First-principles data

## Mn1 Pd1 Te2 [R3m], freestanding sheet, 3 layers
r2SCAN+rVV10 results
cleavage energy: 0.42 J/m²